| crystal | symmetry | system | functional | remark | result |
|---|---|---|---|---|---|
| Sn7Si5 | No. 8 | - | r²SCAN | - | bulk modulus K 50 GPa |
| LaNi2GeSb | P4/nmm | - | PET-OMat-S (machine-learned potential) | - | C44 21.52 GPa; Poisson's ratio (Voigt–Reuss–Hill average) 0.354; longitudinal wave speed cL in a polycrystal 4.298 km/s; polycrystalline transverse sound velocity 2.044 km/s; elastic-constant Debye temperature TD 257.6 K |
| CrCo3 | No. 123 | cobalt-site zinc (Zn_Co) (next to 8 Co and 4 Cr), 1 of 24 replaced | GGA-PBEsol | - | ΔE_sub 0.20 eV |
| Ti3CN2 | P4/nmm | - | r²SCAN | - | density of states N(E) averaged over approximately EF ± 0.4 eV 0.338 states/eV per atom |
| Rb3NbSeSTe2 | No. 8 | - | HISS | - | calculated VBM–CBM gap 2.46 eV |
| wolframite-type scandium tantalate | No. 13 | scandium-site silver (Ag_Sc), 12.5% Ag doping | HSE | - | a-axis lattice constant 4.799 Å; unit cell dimension b 5.698 Å; lattice parameter c 5.117 Å; mean dopant–neighbour distance over the 6 closest atoms 2.152 Å; relative change in volume per atom 0.354 % |
| BaSrMgAs2 | Cmc21 | - | PET-MAD-S 1.6 (machine-learned potential) | - | frequency of the lowest Γ-point optical mode (negative values denote imaginary frequencies) 64.24 cm⁻¹ |
| FeCo4Pd2Pt3 | Pmm2 | - | GGA-PBEsol | - | net magnetization 1.20 Bohr magnetons per atom |
| Ga5Al7 | No. 12 | neutral gallium vacancy defect (Vac_Ga) (next to 10 Al and 2 Ga), supercell size: 36 atoms | r²SCAN+D4 | - | density of states N(E) averaged over approximately EF ± 0.4 eV 0.375 states/eV per atom |
| ZrTiZnGa | I-4m2 | (100) surface, 4.1 Å film | r²SCAN | - | average nearest-neighbour interatomic distance 2.701 Å; film thickness (nucleus to nucleus) 2.336 Å; shortest interatomic distance 2.644 Å |
| Mn3FeSi4 | No. 146 | neutral iron-on-silicon antisite (Fe_Si) (next to 1 Fe, 6 Mn and 6 Si), supercell size: 32 atoms | HSE | - | density of states N(E) averaged over approximately EF ± 0.4 eV 0.300 states/eV per atom; spin polarisation near the Fermi level -23.23 %; net μ_spin per cell 39.77 μ_B; max. atomic spin moment ms 3.153 μ_B |
| SrLaCuTe3 | P-1 | neutral La-on-Sr antisite, 36-atom cell, from the pure elements | HSE | doubtful: it includes the strain energy of another functional's geometry | formation enthalpy 0.21 eV |
| In2Al4N3P3 | No. 1 | neutral indium-on-aluminum antisite (In_Al) (site 1 of 4), pure-element reservoirs, 24-atom supercell | HSE | doubtful: it includes the strain energy of another functional's geometry | formation enthalpy 2.33 eV |
| MgHfPt14 | No. 123 | neutral boron in an interstitial position (B_i), supercell size: 32 atoms | r²SCAN | - | max. displacement of host atoms 0.120 Å |
| CsKNa2Te2 | P-3m1 | (10-10) surface, 18.5 Å film | r²SCAN | - | VBM depth below vacuum 4.16 eV |
| NiCu3Al6 | No. 156 | neutral copper vacancy defect (Vac_Cu) (site 3 of 3), supercell size: 30 atoms | GGA-PBEsol | - | density of states N(E) averaged over approximately EF ± 0.4 eV 0.248 states/eV per atom |
| CaZn7O8 | P3m1 | - | HSE | - | calculated largest spacing between adjacent energy levels near the Fermi level 2.782 eV; calculated ε(lowest unoccupied) − ε(highest occupied) 2.782 eV |
| MnPdO4 | P21/c | neutral O vacancy (next to 2 Mn and 1 Pd), 36-atom cell, from the pure elements | r²SCAN | - | formation enthalpy 2.19 eV |
| Ti5Ga2C3 | R-3m | neutral Ti vacancy (site 1 of 3), 40-atom cell, from the pure elements | MACE-MPA-0 (machine-learned potential) | - | formation enthalpy 6.37 eV |
| KPtF6 | R-3m | (11-20) surface, 7.6 Å film | GGA-PBEsol | - | calculated VBM–CBM gap 0.00 eV |
| Au4In10Bi | No. 2 | neutral bismuth-on-gold antisite (Bi_Au) (site 2 of 2), pure-element reservoirs, 30-atom supercell | GGA-PBEsol | - | formation enthalpy 1.53 eV |
| TlF (thallium fluoride) | No. 59 | (010) face, thickness t = 8.9 Å | HSE | - | surface energy per unit area 0.12 J/m2 |
| VCuAl | No. 129 | - | r²SCAN | - | cell volume per atom 13.2 Å³/atom |
| PtAs | P63/mmc | (10-10) surface, 10.1 Å film | HSE | - | workfunction 4.93 eV |